Simulation summary

compound; space group; case; theory; remark; calculated bandgap energy [eV]; lab value
monoclinic HfZr2TaSe8; No. 10; -; PBE+D3(BJ); -; 0.00; -
tetragonal KSn2Cl5; No. 140; at 1 GPa; HSE06 hybrid DFT; -; 3.81; -
tetragonal TaNi2; No. 139; at 3 GPa; GGA-PBEsol; -; 0.00; -
hexagonal gallium mononitride; No. 187; -; DFT-LDA; doubtful: it relaxed to a cell whose proportions differ from the given one's by over 8%; 0.99; GaN (wurtzite, P63mc): band gap = 3.42 eV (300 K)
cubic aluminium antimonide; -; -1.2% biaxial strain in the (001) plane; HSE06@PBE; -; 1.68; unstrained AlSb (zincblende, F-43m): band gap = 1.58 eV (300 K)
tetragonal InGaAl2Sb4; No. 115; -; PBE0@PBE; -; 1.61; -
GaS; -; sheet, +1.5% biaxial strain in its plane; HSE06@PBE; -; 3.13; -
orthorhombic Cs5Cl3Br2; No. 65; +2% uniaxial strain along [010]; rSCAN; -; 5.39; -
Pb2PNbO6; Pmm2; -; GGA-PBEsol; -; 0.00; -
Ga8P3As3Sb2; Pm; -; GLLB-SC; -; 0.46; -
rock-salt RbI; Fm-3m; -; GGA-PBEsol; -; 3.80; band gap = 6.24 eV (from Wannier series limit, n=1 and 2 lines, optical exciton series)
SnPtSe4; -; two-dimensional structure, +3% biaxial strain in its plane; r2SCAN meta-GGA; -; 1.22; -
InNbS4; P-6m2; +2.4% biaxial strain in the (0001) plane; PBE+D3(BJ); -; 0.00; -
wurtzite magnesium telluride; -; -4.5% biaxial strain in the (0001) plane, other dimensions held; GGA-PBEsol; -; 2.64; unstrained MgTe (β, wurtzite, P63mc): band gap = 3.49 eV (direct)
rhombohedral strontium nitride chloride; No. 166; -; HSE06@PBE; -; 3.02; -
rhombohedral Sr3MgCoO6; No. 167; no spin; GGA-PBEsol; -; 0.00; -